Computed values

[HSE06] O interstitial in amorphous In-Ga-Zn-O (In:Ga:Zn = 1:4:1), at a site where it rests at charge 0 as a peroxide ion, with O bonded to Ga at 1.96 Å, In at 2.28 Å, and O bonded to Ga at 1.97 Å, Ga at 2.11 Å, Fermi level at the conduction band minimum, against ½O2 (remark: a learned potential made the glass; not checked against measurements, and a related check on crystals missed; a single hole may be bound too weakly; one site in one model): E_f (q = -1) = 0.42 eV
[transition-state theory on rev-vdW-DF2//r2SCAN+rVV10] bare NiSi(010), in the setting Pnma, whose b is the shortest axis, etch step NF3(g) → F (on 1 Si) + NF2 (on 1 Si) (NF3 breaking its N-F bond), 1.13 nm² cell (remark: not checked against measurements; the surface is metastable, as it has a lower form): log10 of the pseudo-first-order rate constant in s⁻¹ per free site, from the gas at 1 Torr and 250 °C = 4.4, log10 of the pseudo-first-order rate constant in s⁻¹ per free site, from the gas at 1 Torr and 600 °C = 3.7
[r2SCAN] Pca2₁ Hf0.5Zr0.5O2 with 6.25% Y on cation sites and 3.12% F on anion sites, fully relaxed, one Hf15Zr15Y2O62F2 SQS, uniform switching through the tetragonal P4_2/nmc structure (remark: not checked against measurements): polarization switching barrier = 59.3 meV per formula unit, energy of the polarization-reversed state with respect to the starting state, for a fixed dopant arrangement = 12.2 meV per formula unit, spontaneous polarisation along c, taken as half the switched charge = 48.3 μC/cm2
[r2SCAN] wurtzite AlN doped with 8.33% Lu on the cation sites, (0001)-oriented film at -3% biaxial strain, single Al44Lu4N48 special quasirandom structure (remark: the same calculation in r2SCAN+rVV10 missed its lab check): piezoelectric coupling coefficient kt^2 = 3.1 %
[r2SCAN+rVV10] bare m-ZrO2(-111) surface, surface Zr atom (bonded to 6 O, and to O of the adsorbate; 1.4 Å below the adsorbate-free surface's top heavy atom; one of 3 alike) beside intact adsorbed Mo(CO)6, at a coverage of 0.75/nm²: smallest bonded Zr–O distance = 2.08 Å, largest bond length d(Zr–O) = 2.16 Å, r(Zr_surf–O_ads) = 2.46 Å
[optB88-vdW//rev-vdW-DF2] an adlayer of CHC on Pt(111), 1.29 nm² cell: adsorbate formation energy averaged over the layer, 0.8 nm⁻², with chemical potentials set by CH4(g) and H2(g) = 3.05 eV
[HSE06-D3(BJ)//r2SCAN+rVV10] bare m-HfO2(-111), reaction Hf(NEtMe)4 → Hf(NEtMe)3* + NEtMe* (dissociative adsorption), lateral cell area of 1.31 nm² (remark: r2SCAN+rVV10 missed its lab check on barriers; a higher saddle may lie on the way; a lower path may exist; crowded by its periodic images; the saddle covers only a later part of the step): transition-state energy relative to the separated reactants = -3.13 eV, reverse barrier = 0.61 eV
[LAK on r2SCAN geometries] a-In–Ga–Zn–O with cation ratio In:Ga:Zn = 4:2:3, O atom (bonded to 4 Zn; 3.87 Å from the defect) at interstitial H (charge -1; as a hydroxyl; nearest metals Zn at 2.4 Å, Ga at 2.5 Å, Zn at 3.0 Å, In at 3.2 Å and Ga at 3.3 Å) (remark: such values missed their lab check; a learned potential made the glass; it may ionize in a larger cell; metals trap two of the electrons, and in HSE06 such forms are almost never as stable as charge +1; includes a lasting rearrangement of the glass): electric quadrupole coupling constant C_Q of the O-17 nucleus = 1.50 MHz
[ωB97M-V//ωB97X-D3(BJ)] gaseous FeMe, name: methyliron: iron 4s content of the orbital containing the added electron in the relaxed negative ion = 53 %, carbon 2p content of the orbital containing the added electron in the relaxed negative ion = 15 %, carbon 2s content of the orbital containing the added electron in the relaxed negative ion = 5 %, proportion of the additional electron's orbital in the relaxed negative ion not described by the free atoms' occupied shells = 24 %, RMS orbital radius of the additional electron in the relaxed negative ion = 2.5 Å
[ωB97M-V/SMD//B3LYP-D4] first transition state in the aqueous cleavage of the Si-C bond of Si(OH)3-C≡CH (a cluster model of a low-k film, as made or after a plasma) by HF2⁻, 3 further explicit waters, etchant at 1 mol/L, associative path; at this point: Si-F forms: Wiberg bond index of the Si–C bond to the leaving group = 0.73, IAO partial charge of the central Si = 1.80 e, IAO partial charge of the leaving carbon atom = -0.46 e, Wiberg bond index of the forming Si–F bond = 0.17
[HSE06 on r2SCAN geometries] a-In–Ga–Zn–O with cation ratio In:Ga:Zn = 1:3:2, O atom (bonded to 1 Ga and 3 Zn at 1.90 to 2.02 Å), pristine, quenched model 3 (remark: such values missed their lab check; a learned potential made the glass): electric quadrupole coupling constant C_Q of the O-17 nucleus = 3.07 MHz
[PBEsol] zb-Ga0.75Sc0.25N:Lu with Lu on 12.5% of cation sites, zero external stress, random alloy modelled by one Ga30Sc12Lu6N48 SQS (remark: not checked against measurements): energy above the wurtzite phase = 66.2 meV per formula unit